First-principles data

the reaction Ru(dmpd)2* + H* → Ru(dmpd)* + Hdmpd* on Ru(0001) precovered with 5.0 H per nm², 1.59 nm² cell, Hdmpd: 2,4-dimethyl-1,3-pentadiene, dmpd: 2,4-dimethylpentadienyl by RPBE//rev-vdW-DF2 (remark: the search may have missed a lower arrangement of the layer; the clean surface's value is doubtful; the clean surface was searched harder than the layer; only an estimate, as no saddle converged; the clean surface's cell may differ in width) -> energy of the transition state less that on the clean surface, both relative to the gas 0.38 eV
reaction Ta(CH3)3Cl2* → Ta(CH3)2Cl2* + CH3* on Al-terminated Al3Ta(110) precovered with 3.6 CH3CH(CH2)CH3 per nm², 1.4 nm² cell by optB88-vdW//rev-vdW-DF2 (remark: the same calculation in rev-vdW-DF2 missed its lab check on clean surfaces' barriers; it binds differently on the clean surface; DFT didn't follow the whole path; the clean surface's value is doubtful) -> energy of the transition state less that on the clean surface, both relative to the gas 0.76 eV